Crystal; Space group; System; Method; Remark; Result
dissociation of NH* into H* and N* on Si-terminated C49 TiSi2(021) (lattice parameters a < c < b); -; -; optB88-vdW//rev-vdW-DF2; not checked against measurements; reaction energy (each species adsorbed separately) -0.07 eV
adsorbate-free Mo(110) against non-crystalline Si3N4 with 4.3 NH2 and 4.3 NH per square nanometre; -; "initial uptake of MoCl5 after the inhibitor pinacolborane (100 Pa; a layer with a one-molecule gap in each cell wherever it stays), partial pressure of the precursor: 10 Pa"; transition-state theory on r²SCAN+rVV10 (no better than guessing on published processes); "this method missed its lab check on sticking probabilities; first steps on ideal surfaces, not a film's selectivity; one patch of a glass that a learned potential made; the slab has a lower form; this approach missed its lab check on selectivity; uptake on Mo(110) is rough; uptake on Si3N4 may be too high"; "log10 of the uptake rate on Mo(110) over that on Si3N4 (250 °C) 0.0; log10 of the uptake rate on Mo(110) over that on Si3N4 (400 °C) 0.1; log10 of the uptake rate on Mo(110) over that on Si3N4 (550 °C) 0.8"
amorphous InGaZnO4 with a low mass density of 4.75 g cm⁻³; -; "O atom (bonded to 4 In; 2.64 Å from the defect) at an O vacancy (charge 0; the missing O was bonded to 3 In; nearest metals In at 1.9 Å, In at 2.1 Å, In at 2.4 Å, Ga at 3.3 Å and Ga at 3.6 Å)"; r²SCAN; "such values missed their lab check; a learned potential made the glass"; "quadrupole coupling C_Q of ¹⁷O -3.56 MHz; field-gradient asymmetry η 0.54"
initially clean Mo(110) after adsorption of 4.8 Cl atoms per nm²; -; removal of one surface atom as Mo(g), in-plane supercell area: 0.84 nm2; r²SCAN+rVV10; "not checked against measurements; an upper bound"; removal energy (at the easiest site found, with any ligands taken from the surface) 6.90 eV
Rh(Me-amd)(CO)2 adsorbed on Al/Rh-terminated RhAl(110); -; Me-amd: N,N'-dimethylacetamidinate; rev-vdW-DF2; this method missed its lab check; "adsorption energy (negative if bound) -3.02 eV; formation energy (against Rh(s), CH4(g), NH3(g), H2O(g) and H2(g)) 6.13 eV"
amorphous HfO2 film surface carrying 6.7 fluorine atoms per nm²; -; reaction HfI4* → Hf vacancy + HfI4(g) at a top Hf atom (originally bonded to 5 F and 1 O), in-plane supercell area: 1.19 nm2; HSE06-D3(BJ)//r²SCAN+rVV10; "not checked against measurements; a state may be metastable; one patch of a glass that a learned potential made; the surface is metastable, as it has a lower form"; desorption energy of the etch product 4.51 eV
ZnO; -; antimony substitutional on zinc, charge state +1, free-carrier scattering neglected, defect concentration 1 × 10²⁰ cm⁻³, directionally averaged; r²SCAN + T-matrix and Boltzmann transport; this method missed its lab check on dopants that give free carriers; lattice thermal conductivity at 300 K (with only the defect's mass change) 39.9 W/(m K)
H⁺ release from aqueous [NiF(H2O)5]⁺ to form dissolved [NiF(OH)(H2O)4]; -; -; PBE0-D3(BJ)/SMD//B3LYP-D4 with 12 explicit outer waters; "the same calculation in ωB97M-V/SMD missed its lab check; the method's mean absolute error on like measurements is 2.2 log units"; pKa at 25 °C 9.8
β-Ga2O3; C2/m; carbon in an interstitial position, spin state with total moment 0 μB for defect charge 0 and 1 μB for defect charge -1, metastable form of the defect at charge 0; r²SCAN; -; "mass-weighted displacement ΔQ between the charge states (0/-1) 7.86 amu^½ Å; largest displacement of an atom between the charge states (0/-1) 1.33 Å"
aqueous cleavage of the Si-Si bond of Si(SiH3)(PH2)(OH)-SiH3 (a cluster model of silicon with phosphorus) by water; -; associative pathway in pure water, 3 extra explicit H2O; PBE0-D3(BJ)/SMD//B3LYP-D4; "this method missed its lab check; in ωB97M-V/SMD it lies below a neighboring minimum, so is no barrier from that side"; Gibbs energy of the first transition state relative to the separated reactants (Si-O forms and 2 H transfers, 25 °C) 88.6 kJ/mol
clean rutile TiO2(110) surface; -; "etch step *Ti + *OH + HBr(g) → *Ti-Br + H2O(g) (HBr turning OH into H2O; once the site has reacted with 1 HBr), in-plane supercell area: 1.15 nm2"; rev-vdW-DF2//r²SCAN+rVV10; "not checked against measurements; a better way to the gas may need less; sensitive to the slab's thickness"; desorption energy of the gaseous product 1.67 eV
the gas-phase ion-pair formation e⁻ + OsO2Cl → OsOCl⁺ + O⁻ + e⁻; -; -; r²SCAN-D4//ωB97X-D3(BJ); "not checked against measurements; a ground state's spin is unsure"; thermochemical threshold energy at 0 K 14.03 eV
diamond cubic Si; Fd-3m; N on Si's site next to interstitial F, charge 0, atom: Si with 1 N at 1.84 Å and 3 Si at 2.34 to 2.45 Å, 1.8 Å from the defect; HSE06 ΔSCF on r²SCAN geometries; "such values missed their lab check; one k-point can split like atoms by about 0.3 eV; the frozen core may make Si's shifts 10 to 20% too large"; core-level Si 2p binding-energy shift (relative to the perfect crystal) 0.93 eV
an isolated pair of neutral Be and S atoms; -; lowest electronic state found, head-on collision, by centre-of-mass energy; scalar-relativistic ωB97M-V; not checked against measurements; "distance of closest approach (at 1000 eV) 0.2571 Å; distance of closest approach (at 3000 eV) 0.1374 Å"
the reaction Ir(EtCp)(chd)* → Ir(chd)* + (EtCp)* on Ir(111); -; chd: 1,3-cyclohexadiene; harmonic transition-state theory on r²SCAN+rVV10//rev-vdW-DF2; "the same calculation in rev-vdW-DF2 missed its lab check on barriers; DFT didn't follow the whole path; the saddle is mainly another motion than the bond's breaking"; "log10 of the forward rate constant in s⁻¹ (200 °C) 9.8; log10 of the forward rate constant in s⁻¹ (300 °C) 10.3; log10 of the forward rate constant in s⁻¹ (400 °C) 10.7; log10 of the backward rate constant in s⁻¹ (300 °C, per site at unit coverages) -17.2; log10 of the reaction probability per collision from the gas (300 °C) 0.0"
β-Si3N4; P63/m; C on N's site next to interstitial O, charge +2, spin 1/2, on the N site with 3 Si at a mean 1.73 Å, about C1 symmetry, nucleus: N with 3 Si at 1.70 to 1.77 Å, 2.87 Å from the atom with the most spin; DD-PBE0 on HSE06 geometries; -; "isotropic ¹⁴N hyperfine coupling a 7.21 MHz; axial ¹⁴N hyperfine coupling b (A∥ = a + 2b) 1.83 MHz; quadrupole coupling eQVzz/h of ¹⁴N -2.21 MHz; net spin on the atom (in its Voronoi cell) 0.035 electrons"
N vacancy near the interface of Si3N4 on polar GaN surfaces; -; amorphous Si3N4 on GaN(0001) (Ga face), interface no. 1, 1.5 Å from the interface into the Si3N4, nearest neighbours 1 Ga + 2 Si; HSE06; "one site in one model; the defect moves or rebonds away from this site"; "net spin moment (charge state +1) 0.00 μB; shortest distance across the vacancy, Si-Si (charge state +1) 2.46 Å"
reaction Ru(EtCp)(dmpd)* + O* → Ru(cyclo[C(CHCH3)CHCHCHCH])(dmpd)* + OH* on Ru(0001); -; dmpd: 2,4-dimethylpentadienyl; RPBE//rev-vdW-DF2; "an adsorbed state has a lower form, perhaps behind a barrier; no saddle, and the path may rise further"; energy of the proposed path's top above the separately adsorbed reactants 1.40 eV
N2 adsorbed at the bare (0001) face of α-Al2O3; -; 0.73 intact molecules per nm²; r²SCAN+rVV10; -; adsorption energy (negative if bound) -0.49 eV
amorphous In-Ga-Zn oxide (In:Ga:Zn = 1:1:2); -; Zn atom (bonded to 4 O at 1.96 to 2.03 Å), defect-free, quenched sample 5; LAK on r²SCAN geometries; "such values missed their lab check; a learned potential made the glass"; quadrupole coupling C_Q of ⁶⁷Zn 18.6 MHz
bare W(110); -; "MoCl5 adsorbed on a full inhibitor layer of trimethoxy(propyl)silane (bound by Si(nPr)(OMe)3 → SiC5H13O2* + CH2O* + ½ H2; 2.0 per nm²), less one molecule per cell,, 1.48 nm² cell, gas at 10 Pa"; transition-state theory on optB88-vdW//r²SCAN+rVV10; "not checked against measurements; its electronic state is in doubt; the reference layer relaxed to a lower form; with estimated vibrations"; log10 of the equilibrium fractional coverage by the intact molecule, ignoring reactions (400 °C) 0.0
breaking of the germanium-germanium bond in GeH(OH)2-GeH3 (a molecular model of germanium) by the HF2⁻ ion in water; -; with 3 extra explicit water molecules and 1 M etchant, via an associative route; PBE0-D3(BJ)/SMD//B3LYP-D4; "this method missed its lab check; ωB97M-V's barriers for Ge and SiGe are far above those from measured etch rates"; "Gibbs energy barrier at 25 °C (largest rise from the reactants or any minimum reached first) 121.0 kJ/mol; log10 of the Eyring rate per bond in s⁻¹ (25 °C, 1 mol/L of etchant) -8.4"
HfSiO4; I41/amd; complex of a nitrogen substitutional on oxygen and hydrogen in an interstitial position, charge state +2, C1 symmetry; PBEsol at r²SCAN's lattice; -; "distance H···O (to the nearest acceptor that the defect's H faces) 1.938 Å; bond length N-H (at the defect) 1.048 Å"
Gd-doped monoclinic HfO2 (P21/c) with Gd on 6.25% of cation sites and charge-compensating vacancies on 1.56% of O sites; -; in-plane lattice fixed to the polar phase's (111) plane at +1% biaxial strain, most stable orientation of this phase, one Hf30Gd2O63 special quasirandom structure; r²SCAN; "not checked against measurements; the monoclinic phase is strongly distorted"; "mean static permittivity (at fixed strain) 27.5; static permittivity normal to the film (at fixed strain, with its long axis at about 55° to the film's normal, its twofold axis at about 55° to the film's normal and the normal within its acute angle) 22.3; mean optical permittivity 4.47; lowest principal static permittivity (at fixed strain) 17.0; middle principal static permittivity (at fixed strain) 24.1; highest principal static permittivity (at fixed strain) 41.4"